TaN (space group #187), WC-type phase, compressed in the [10-10] direction under uniaxial stress conditions by DFT (r2SCAN) -> interatomic distance of the most elongated Ta-N neighbor pair at 10% strain in compression 2.232 Å, interatomic distance of the most elongated Ta-N neighbor pair at 12% strain in compression 2.237 Å, interatomic distance of the most elongated Ta-N neighbor pair at 14% strain in compression 2.243 Å, interatomic distance of the most elongated Ta-N neighbor pair at 16% strain in compression 2.252 Å, interatomic distance of the most elongated Ta-N neighbor pair at 16.6% strain in compression 2.255 Å, interatomic distance of the most elongated Ta-N neighbor pair at 18% strain in compression 2.265 Å